First-principles data

orthorhombic (Pca2_1) Hf0.5Zr0.5O2(111) ferroelectric capacitor with Ru(0001) electrodes at zero bias, 6 cation planes thick, ordered alloy, hcp Ru strained to fit the film, abrupt single-domain model, polarization counted from cubic fluorite, with W in place of the metal of the electrode's first plane at its top interface by LDA on r2SCAN+rVV10 geometries (remark: not checked against measurements) => shift in the average of the top and bottom electron barriers on switching the polarization from down to up -0.26 eV, up-polarity energy with respect to down polarity 0.03 J m⁻²
wurtzite AlN(0001) capacitor with short-circuited Pt(111) electrodes, 8 cation planes thick, fcc Pt strained to fit the film, single domain, with 1/3 O added for each outermost cation at its top interface by RPBE on r2SCAN+rVV10 geometries (remark: not checked against measurements; an electrode reconstructed; an interface reacted) => shift in the average of the top and bottom electron barriers on switching the polarization from down to up -0.55 eV, up-polarity energy with respect to down polarity 0.79 J m⁻²
wurtzite-phase Al0.67Sc0.33N (0001) layer between two grounded Ti-terminated TiN (111) contacts, 8 cation planes thick, ordered alloy with zigzag chains of the rarer cation, rock-salt TiN strained to fit the film, abrupt single-domain model, with Ta in place of the metal of the electrode's first plane at its top interface by RPBE on r2SCAN+rVV10 geometries (remark: not checked against measurements; the electrode is strained by up to 5.6%; an electrode reconstructed) => shift in the average of the top and bottom electron barriers on switching the polarization from down to up -0.07 eV, up-polarity energy with respect to down polarity -0.71 J m⁻²
(001)-oriented polar orthorhombic Hf0.5Zr0.5O2 (space group Pca2_1) between short-circuited titanium-terminated TiN(111) electrodes, 8 cation planes thick, ordered alloy, rock-salt TiN strained to fit the film, abrupt single-domain model, polarization counted from cubic fluorite, with Pt in place of the metal of the electrode's first plane at its top interface by RPBE on r2SCAN+rVV10 geometries (remark: not checked against measurements; an electrode reconstructed) => shift in the average of the top and bottom electron barriers on switching the polarization from down to up 0.36 eV, up-polarity energy with respect to down polarity -1.72 J m⁻²
orthorhombic (Pca2_1) Hf0.5Zr0.5O2(001) ferroelectric capacitor with W(110) electrodes at zero bias, 8 cation planes thick, ordered alloy, bcc W strained to fit the film, abrupt single-domain model, polarization counted from cubic fluorite, with Mo in place of all the outermost cations and 1 O added for each outermost cation at its top interface by LDA on r2SCAN+rVV10 geometries (remark: not checked against measurements; sensitive to spin) => shift in the average of the top and bottom electron barriers on switching the polarization from down to up -0.22 eV
a shorted capacitor of tetragonal (P4mm) PbZr0.5Ti0.5O3 (001) between Au(001) electrodes, 16 cation planes thick, ending in (Zr,Ti)O2 below and PbO above, ordered alloy, fcc Au strained to fit the film, abrupt single-domain model by LDA on r2SCAN+rVV10 geometries (remark: not checked against measurements; sensitive to the k-mesh) => shift in the average of the top and bottom electron barriers on switching the polarization from down to up -0.08 eV
wurtzite Al0.67Sc0.33N(0001) capacitor with short-circuited W(110) electrodes, 8 cation planes thick, ordered alloy with zigzag chains of the rarer cation, bcc W strained to fit the film, abrupt single-domain model, with 2/3 N added for each outermost cation at its top interface by TASK on r2SCAN+rVV10 geometries (remark: not checked against measurements; an electrode reconstructed) => shift in the average of the top and bottom electron barriers on switching the polarization from down to up -0.24 eV
wurtzite AlN(0001) capacitor with Ru(0001) electrodes under short-circuit boundary conditions, 8 cation planes thick, hcp Ru strained to fit the film, abrupt single-domain model, with 2/3 N added for each outermost cation at its top interface by RPBE on r2SCAN+rVV10 geometries (remark: not checked against measurements) => shift in the average of the top and bottom electron barriers on switching the polarization from down to up 0.54 eV, up-polarity energy with respect to down polarity -1.36 J m⁻²
shorted capacitor of wurtzite Al0.67Sc0.33N (0001) on Pt(111) and under Ti(0001), 8 cation planes thick, ordered alloy with zigzag chains of the rarer cation, fcc Pt and hcp Ti strained to fit the film, single domain by LDA on r2SCAN+rVV10 geometries (remark: not checked against measurements; an electrode reconstructed; an interface reacted) => shift in the average of the top and bottom electron barriers on switching the polarization from down to up -0.50 eV, up-polarity energy with respect to down polarity 2.35 J m⁻²
shorted capacitor of wurtzite Al0.67Sc0.33N (0001) on Pt(111) and under Zr-ended ZrN(111), 8 cation planes thick, ordered alloy with zigzag chains of the rarer cation, fcc Pt and rock-salt ZrN strained to fit the film, abrupt single-domain model by RPBE on r2SCAN+rVV10 geometries (remark: not checked against measurements) => shift in the average of the top and bottom electron barriers on switching the polarization from down to up -0.56 eV, up-polarity energy with respect to down polarity 2.45 J m⁻²
shorted capacitor of polar (Pca21) Hf0.5Zr0.5O2 (001) on Ti-ended TiN(111) and under Ir(111), 8 cation planes thick, ordered alloy, rock-salt TiN and fcc Ir strained to fit the film, abrupt single-domain model, polarization counted from cubic fluorite by TASK on r2SCAN+rVV10 geometries (remark: not checked against measurements; the top electrode is strained by up to 6.9%) => shift in the average of the top and bottom electron barriers on switching the polarization from down to up 0.87 eV
wurtzite Al0.67Sc0.33N(0001) capacitor with short-circuited Pt(111) electrodes, 8 cation planes thick, ordered alloy with zigzag chains of the rarer cation, fcc Pt strained to fit the film, abrupt single-domain model, with Hf in place of all the outermost cations at its top interface by RPBE on r2SCAN+rVV10 geometries (remark: not checked against measurements) => shift in the average of the top and bottom electron barriers on switching the polarization from down to up -0.87 eV, up-polarity energy with respect to down polarity -0.16 J m⁻²